DFT results

Compound  System  Method  Remark  Result
a-In-Zn-O (cation ratio In:Zn = 1:5)  O atom (of a hydroxyl; neighbours Zn at 2.04 Å (which has 4 O), Zn at 2.05 Å (4 O), In at 2.14 Å (5 O); H at 0.979 Å; 0.98 Å from the defect) at interstitial H (charge +1; as a hydroxyl; nearest metals In at 2.5 Å, Zn at 2.5 Å, Zn at 2.6 Å, Zn at 2.8 Å and Zn at 2.8 Å)  LAK with a full core hole on r²SCAN geometries  such values missed their lab check; a learned potential made the glass; includes a lasting rearrangement of the glass  O K-edge onset energy relative to that of the same atom in the defect-free cell 2.23 eV; centre-of-gravity shift of the O K-edge absorption spectrum with respect to the same atom in the defect-free cell 1.08 eV
amorphous In-Ga-Zn oxide (In:Ga:Zn = 3:1:2)  O atom (of a hydroxyl; neighbours Zn at 2.08 Å (which has 5 O), In at 2.16 Å (6 O); H at 0.976 Å; 0.98 Å from the defect) at interstitial H (charge +1; as a hydroxyl; nearest metals In at 2.4 Å, In at 2.4 Å, Ga at 2.4 Å, Zn at 2.6 Å and Zn at 3.2 Å)  LAK with a full core hole on r²SCAN geometries  such values missed their lab check; a learned potential made the glass  O K-edge onset energy relative to that of the same atom in the defect-free cell 2.22 eV; centre-of-gravity shift of the O K-edge absorption spectrum with respect to the same atom in the defect-free cell 0.69 eV
non-crystalline In–Ga–Zn oxide with [In]:[Ga]:[Zn] = 1:1:4  O atom (neighbours Zn at 1.92 Å (which has 4 O), Zn at 1.97 Å (4 O), Zn at 2.03 Å (3 O), Zn at 2.04 Å (4 O); 3.44 Å from the defect) at an O vacancy (charge 0; the missing O was bonded to 4 Zn; nearest metals Zn at 1.6 Å, Zn at 1.9 Å, Zn at 1.9 Å, Zn at 3.0 Å and In at 3.6 Å)  r²SCAN with a full core hole  such values missed their lab check; a learned potential made the glass  O K-edge onset energy relative to that of the same atom in the defect-free cell -0.19 eV; centre-of-gravity shift of the O K-edge absorption spectrum with respect to the same atom in the defect-free cell -0.31 eV
non-crystalline In–Ga–Zn oxide with [In]:[Ga]:[Zn] = 2:3:1  O atom (of a hydroxyl; neighbours Ga at 1.91 Å (which has 4 O), In at 2.25 Å (5 O), Zn at 2.45 Å (5 O); H at 0.982 Å; 0.98 Å from the defect) at interstitial H (charge +1; as a hydroxyl; nearest metals Ga at 2.5 Å, In at 2.7 Å, In at 2.9 Å, Zn at 3.1 Å and Ga at 3.1 Å)  r²SCAN with a full core hole  such values missed their lab check; a learned potential made the glass  O K-edge onset energy relative to that of the same atom in the defect-free cell 2.04 eV; centre-of-gravity shift of the O K-edge absorption spectrum with respect to the same atom in the defect-free cell 0.99 eV
non-crystalline In–Ga–Zn oxide with [In]:[Ga]:[Zn] = 3:1:1  O atom (neighbours Ga at 1.86 Å (which has 4 O), In at 2.03 Å (4 O), Zn at 2.07 Å (4 O); 2.88 Å from the defect) at an O vacancy (charge +2; the missing O was bonded to 4 In; nearest metals In at 2.2 Å, In at 2.5 Å, In at 2.6 Å, In at 2.7 Å and In at 3.1 Å)  r²SCAN with a full core hole  such values missed their lab check; a learned potential made the glass  O K-edge onset energy relative to that of the same atom in the defect-free cell -1.27 eV; centre-of-gravity shift of the O K-edge absorption spectrum with respect to the same atom in the defect-free cell -0.26 eV
non-crystalline In–Ga–Zn oxide with [In]:[Ga]:[Zn] = 2:1:2  O atom (neighbours In at 2.09 Å (which has 4 O), In at 2.12 Å (5 O), Zn at 2.17 Å (4 O), In at 2.18 Å (5 O); 2.32 Å from the defect) at an O vacancy (charge +2; the missing O was bonded to 2 In, 1 Ga and 1 Zn; nearest metals Ga at 2.1 Å, Zn at 2.4 Å, In at 2.4 Å, In at 2.7 Å and Ga at 3.0 Å)  r²SCAN with half a core hole  such values missed their lab check; a learned potential made the glass; includes a lasting rearrangement of the glass  O K-edge onset energy relative to that of the same atom in the defect-free cell 0.31 eV; centre-of-gravity shift of the O K-edge absorption spectrum with respect to the same atom in the defect-free cell -0.40 eV
non-crystalline In–Ga–Zn oxide with [In]:[Ga]:[Zn] = 4:2:3  O atom (of those within 4 Å) whose 1s level changes most at an O vacancy (charge 0)  LAK with a full core hole on r²SCAN geometries  such values missed their lab check; a learned potential made the glass; some sites may ionize in a larger cell; some sites include a lasting rearrangement of the glass  mean O K-edge threshold shift with respect to the defect-free structure at the same site, 3 sites bonded to 2 In, 1 Ga and 1 Zn -0.16 eV; mean shift of the O K-edge absorption onset for the 4 sites coordinated by 3 In and 1 Zn, relative to the same atom in the defect-free structure -0.34 eV; mean O K-edge threshold shift with respect to the defect-free structure at the same site, 4 sites bonded to 1 In, 1 Ga and 1 Zn -0.32 eV; site-averaged oxygen K-edge X-ray absorption centroid shift (23 sites, each referenced to the same atom without the defect) -0.01 eV; shift in the center of gravity of the O K-edge absorption spectrum relative to the same atom in the defect-free structure, lowest value among 23 sites -0.34 eV; O K-edge XAS center-of-mass shift relative to the same atom with no defect (top of the range over 23 sites) 0.40 eV
a-In-Ga-O (cation ratio In:Ga = 1:5)  O atom (neighbours Ga at 1.89 Å (which has 4 O), Ga at 1.95 Å (5 O), Ga at 2.13 Å (5 O), In at 2.64 Å (6 O); 1.8 Å from the defect) at an O vacancy (charge +2; the missing O was bonded to 3 Ga; nearest metals Ga at 1.9 Å, Ga at 1.9 Å, Ga at 2.0 Å, Ga at 3.5 Å and Ga at 3.6 Å)  LAK with a full core hole on r²SCAN geometries  such values missed their lab check; a learned potential made the glass  O K-edge onset energy relative to that of the same atom in the defect-free cell 0.03 eV; centre-of-gravity shift of the O K-edge absorption spectrum with respect to the same atom in the defect-free cell -0.48 eV
a-In-Zn-O (cation ratio In:Zn = 2:1)  O atom (neighbours Zn at 1.93 Å (which has 4 O), Zn at 2.07 Å (3 O), In at 2.16 Å (6 O), In at 2.41 Å (6 O); 3.54 Å from the defect) at an O vacancy (charge 0; the missing O was bonded to 1 In and 2 Zn; nearest metals Zn at 1.7 Å, In at 1.8 Å, Zn at 2.4 Å, In at 3.5 Å and In at 3.5 Å)  r²SCAN with half a core hole  such values missed their lab check; a learned potential made the glass; includes a lasting rearrangement of the glass  O K-edge onset energy relative to that of the same atom in the defect-free cell 0.54 eV; centre-of-gravity shift of the O K-edge absorption spectrum with respect to the same atom in the defect-free cell 0.00 eV
a-Ga-Zn-O (cation ratio Ga:Zn = 5:1)  O atom (of a hydroxyl; neighbours Ga at 1.89 Å (which has 4 O), Zn at 2.02 Å (4 O), Zn at 2.20 Å (5 O); H at 1.007 Å; 1.01 Å from the defect) at interstitial H (charge +1; as a hydroxyl; nearest metals Ga at 2.4 Å, Zn at 2.5 Å, Zn at 2.5 Å, Ga at 2.6 Å and Ga at 2.8 Å)  r²SCAN with a full core hole  such values missed their lab check; a learned potential made the glass  O K-edge onset energy relative to that of the same atom in the defect-free cell 1.98 eV; centre-of-gravity shift of the O K-edge absorption spectrum with respect to the same atom in the defect-free cell 0.98 eV
non-crystalline In–Ga–Zn oxide with [In]:[Ga]:[Zn] = 4:1:1  O atom (neighbours Ga at 1.82 Å (which has 4 O), In at 2.08 Å (5 O), In at 2.11 Å (4 O); 2.57 Å from the defect) at an O vacancy (charge 0; the missing O was bonded to 2 In and 1 Ga; nearest metals In at 1.3 Å, In at 1.9 Å, Ga at 2.6 Å, Zn at 3.1 Å and In at 3.9 Å)  r²SCAN with half a core hole  such values missed their lab check; a learned potential made the glass  O K-edge onset energy relative to that of the same atom in the defect-free cell -0.16 eV; centre-of-gravity shift of the O K-edge absorption spectrum with respect to the same atom in the defect-free cell -0.33 eV
a-In-Ga-O (cation ratio In:Ga = 1:1)  O atom (neighbours Ga at 2.01 Å (which has 5 O), In at 2.16 Å (5 O), In at 2.24 Å (4 O), In at 2.34 Å (6 O); 2.62 Å from the defect) at an O vacancy (charge +2; the missing O was bonded to 2 In and 1 Ga; nearest metals In at 2.3 Å, In at 2.4 Å, Ga at 3.3 Å, In at 3.4 Å and In at 3.6 Å)  r²SCAN with half a core hole  such values missed their lab check; a learned potential made the glass  O K-edge onset energy relative to that of the same atom in the defect-free cell -0.64 eV; centre-of-gravity shift of the O K-edge absorption spectrum with respect to the same atom in the defect-free cell -0.36 eV